crystal & space group & theory & result \\
\hline
cubic LaYPt$_4$ & F-43m & DFT-r2SCAN & real permittivity ε′ at 633 nm 2.1; imaginary part of the dielectric function at 633 nm 32 \\
C15H19AuClN3O & P21 & r2SCAN+rVV10 & nearest-neighbour H–C distance 1.08 angstrom; nearest-neighbour C–O distance 1.21 angstrom; nearest-neighbour N–C distance 1.30 angstrom; C–C nearest-neighbor distance 1.39 angstrom; nearest-neighbour Au–C distance 1.96 angstrom; nearest-neighbour Au–Cl distance 2.29 angstrom \\
rhombohedral LiTl$_4$I$_5$ & R-3m & r2SCAN shifted to the HSE06 gap with spin–orbit coupling & long-wavelength index of refraction 2.43; clamped-ion dielectric permittivity ε(∞) 5.91; optical constant n at 589 nm 2.70; optical birefringence (λ → ∞) 0.128; birefringence Δn at 589 nm 0.182; optical absorption edge at 1 μm⁻¹ (direct transitions only) 2.43 eV \\
cubic Nb$_6$RhGa & Pm-3 & DFT-r2SCAN & occupation n_4d per Nb atom 4.2; Nb 4d-band center vs. E$_F$ (occupied states) -2.23 eV; occupation n_4d per Rh atom 8.1; Rh 4d-band center vs. E$_F$ (occupied states) -3.42 eV; occupation n_4s per Ga atom 1.0; Ga 4s-band center vs. E$_F$ (occupied states) -7.34 eV \\
monoclinic Sc$_2$V$_2$O$_7$ & C2/m & DFT-HSE06 & calculated E$_g$^dir 1.53 eV \\
HfFe2P2 & P-3m1 & DFT-r2SCAN & real permittivity ε′ at 633 nm 1.1; imaginary part of the dielectric function at 633 nm 15 \\
tetragonal Y$_3$Fe$_2$ & P4/mbm & DFT-r2SCAN & mean Bader effective charge Q$_B$ of Y 1.15 e; mean Bader effective charge Q$_B$ of Fe -1.73 e \\
monoclinic GdTa$_3$O$_9$ & C2/m & DFT-r2SCAN & energy separation to the next valence band of the same spin 0.22 eV \\
trigonal CsKCd$_2$BiSb & P3m1 & r2SCAN+rVV10 & interband part of Im ε(ω) at a photon energy of 3 eV 13; interband part of Im ε(ω) at a photon energy of 5 eV 3.5 \\
triclinic HoPSeS$_3$ & P-1 & r2SCAN+rVV10 & effective mass of electrons 0.83 m_0 \\
Ca3Al3NbSi2O14 & P321 & DFT-r2SCAN & unsigned quadrupole coupling constant (QCC) of Al 6.65 MHz; max. NQR freq. (Al) 1.99 MHz; electric field gradient (EFG) V$_{zz}$ at niobium nuclei -5.48 ×10²¹ V/m²; asymmetry parameter of the electric field gradient at Nb 0.00; unsigned quadrupole coupling constant (QCC) of Nb 42.4 MHz; max. NQR freq. (Nb) 7.07 MHz \\
hexagonal CaAuSi & P-6m2 & DFT-r2SCAN & ρλ along the worst axis 15.4 ×10⁻¹⁶ Ω m² \\
orthorhombic BaEuAl$_4$O$_8$ & Imm2 & DFT-r2SCAN & volume per atom 13.8 A^3/atom \\
tetragonal Rb$_2$Eu$_2$BiSb & P4mm & r2SCAN+rVV10 & energy above the convex hull 31 meV/atom; E$_{coh}$ 2.83 eV/atom; density 5.09 g/cm^3; E$_{form}$ (SOC) -0.858 eV/atom \\
hexagonal Ra$_3$GaN$_3$ & P6$_3$/m & r2SCAN+rVV10 & occupation n_4s per Ga atom 1.0; Ga 4s-band center vs. E$_F$ (occupied states) -7.56 eV; occupation n_4p per Ga atom 1.3; Ga 4p-band center vs. E$_F$ (occupied states) -2.44 eV; occupation n_2p per N atom 4.6; N 2p-band center vs. E$_F$ (occupied states) -1.31 eV \\
monoclinic BaTl$_4$ & C2/m & DFT-r2SCAN & ratio of absorption cross-section to particle volume for a small sphere suspended in water at wavelengths of 400 to 700 nm 14 μm²/μm³; ratio of absorption cross-section to particle volume for a small sphere suspended in water at wavelengths of 700 to 1350 nm 4.1 μm²/μm³ \\
orthorhombic TiZn$_6$Al & Cmmm & DFT-r2SCAN & mean Bader effective charge Q$_B$ of Ti 1.20 e; mean Bader effective charge Q$_B$ of Zn -0.37 e; mean Bader effective charge Q$_B$ of Al 1.03 e \\
monoclinic MnPd$_3$Te$_8$ & C2/m & r2SCAN+rVV10 & magnetization M 0.00 μB/atom \\
orthorhombic Mg$_2$Pd$_5$Sb & Pbam & DFT-r2SCAN & plasma energy 3.57 eV; square root of the mean-square Fermi velocity 4.38 ×10⁵ m/s; ρ$_{0λ}$ product 18.7 ×10⁻¹⁶ Ω m²; minimum unscreened plasma frequency 3.22 eV; maximum Drude plasma frequency 3.84 eV; figure of merit ρλ along the optimal transport axis 16.2 ×10⁻¹⁶ Ω m² \\
cubic barium yttrium oxide (BaY$_2$O$_4$) & Fd-3m & DFT-HSE06 & calculated band-gap energy 4.81 eV \\
monoclinic HfTi$_2$Mn$_9$ & C2/m & DFT-r2SCAN & volume per atom 14.6 A^3/atom \\
orthorhombic Rb$_2$Co$_2$RhS$_4$ & Fmmm & DFT-r2SCAN & effective density of states at the valence band edge at 300 K 2e+20 cm^-3; energy separation to the next valence band of the same spin 0.01 eV; energy distance to the opposite-spin VBM 0.09 eV \\
tetragonal MoPt$_6$Al & P4/mmm & DFT-r2SCAN & plasma energy 3.33 eV; square root of the mean-square Fermi velocity 3.43 ×10⁵ m/s; ρ$_{0λ}$ product 17.7 ×10⁻¹⁶ Ω m²; minimum unscreened plasma frequency 2.49 eV; maximum Drude plasma frequency 3.67 eV; figure of merit ρλ along the optimal transport axis 15.1 ×10⁻¹⁶ Ω m² \\
orthorhombic CeSi$_3$N$_5$ & P2$_1$2$_1$2$_1$ & DFT-r2SCAN & opposite-spin valence band edge below the VBM 1.77 eV; spin splitting between the conduction band edges 0.77 eV \\